Simulation summary

At the HSE06 level, GdHg8P15 (space group P1) shows a calculated lowest direct bandgap of 0.25 eV.